Formula & Space group & Theory & Formation enthalpy [eV atom⁻¹] \\
\hline
rhombohedral Cu$_3$Si$_2$ & R$\bar{3}$m, no. 166 & DFT (r2SCAN) & 0.12 \\
tetragonal La$_6$CuAl & I4/mmm, no. 139 & DFT (r2SCAN) & -0.12 \\
tetragonal Fe$_2$Pt & I4$_1$/amd, no. 141 & DFT (r2SCAN) & -0.22 \\
orthorhombic CoPd$_6$Cu$_5$ & Immm, no. 71 & DFT (r2SCAN) & -0.11 \\
orthorhombic PdPtB & Fdd2, no. 43 & DFT (r2SCAN) & -0.29 \\
monoclinic Sr$_6$Se$_5$ & C2/m, no. 12 & r2SCAN+rVV10 & -2.13 \\
trigonal BiCrPoO$_6$ & P$\bar{3}$1c, no. 163 & DFT (r2SCAN) & -1.38 \\
hexagonal Cr$_4$AlC$_2$P & P$\bar{6}$m2, no. 187 & DFT (r2SCAN) & -0.15 \\